First-principles data

[r2SCAN, from the Fermi surface] ZrRh2Au in P4/mmm: mean plasma frequency = 4.26 eV